{"formula": "PdAlO₂", "sg": "R-3m, #166", "xc": "DFT (r2SCAN)", "R(450 nm) [%]": 29, "R(550 nm) [%]": 29, "R(633 nm) [%]": 34, "R(650 nm) [%]": 35}
{"formula": "BaSr₂CaPt", "sg": "P4/mmm, #123", "xc": "DFT (r2SCAN)", "barium electric field gradient (V_zz) [×10²¹ V/m²]": -7.37, "Ba quadrupolar asymmetry parameter η_Q": 0.00, "Ba quadrupolar coupling magnitude [MHz]": 42.0, "highest Ba NQR frequency [MHz]": 21.0, "strontium electric field gradient (V_zz) [×10²¹ V/m²]": -7.53, "Sr quadrupolar asymmetry parameter η_Q": 0.04}
{"formula": "RbBeCl₃", "sg": "C2/m, #12", "xc": "hybrid DFT (HSE06)", "computed energy gap [eV]": 7.26}
{"formula": "Am₅Tc₂O₁₂", "sg": "C2/m, #12", "xc": "DFT (r2SCAN)", "computed energy gap E_g in the insulating spin channel [eV]": 1.79}
{"formula": "Ag₂Si₂O₅", "sg": "Pbcn, #60", "xc": "DFT (r2SCAN)", "electron effective mass m_e* along the a direction [m_0]": 0.56, "electron effective mass along c [m_0]": 0.64, "electron effective mass m_e* along the b direction [m_0]": 0.75}
{"formula": "Li₅Hg₃", "sg": "Cmmm, #65", "xc": "DFT (r2SCAN)", "D(E_F) with spin-orbit interaction [per eV per atom]": 0.34}
{"formula": "Y2RhSn", "sg": "P4/mmm", "xc": "DFT (r2SCAN)", "volume [A^3/atom]": 23.3}
{"formula": "C5H6N3NaO7", "sg": "P21/m", "xc": "r2SCAN+rVV10", "elastic constant C11 [GPa]": 27.4, "elastic constant C12 [GPa]": 16.7, "elastic constant C13 [GPa]": 19.9, "elastic constant C22 [GPa]": 64.5, "elastic constant C23 [GPa]": 28.9, "elastic constant C33 [GPa]": 40.9}